With DD-PBE0 on HSE06 geometries, we obtain for a substitutional N impurity at the O site paired with a substitutional Zn impurity at the In site in cubic indium oxide (charge +2, spin 1, on the In site with 6 O at a mean 2.19 Å, about C1 symmetry, nucleus: In with 5 O at 2.09 to 2.19 Å, 3.4 Å from the atom with the most spin) (remark: the isotropic part lacks core polarization) a Fermi contact hyperfine parameter a of ¹¹⁵In of 1.77 MHz and a ¹¹⁵In dipolar hyperfine coupling T (A∥ = A_iso + 2T) of 2.77 MHz.

Calculations on C on P's site next to Cd on In's site in zinc-blende InP (space group F-43m) (charge -1, spin 1/2, about C3v symmetry, nucleus: In with 1 C at 2.23 Å and 3 P at 2.59 to 2.61 Å, 2.23 Å from the atom with the most spin, mean of 3 alike) with hybrid DFT (HSE06) (remark: the isotropic part lacks core polarization) yield a Fermi contact hyperfine parameter a of ¹¹⁵In of -180 MHz and a ¹¹⁵In dipolar hyperfine coupling T (A∥ = A_iso + 2T) of -4.34 MHz.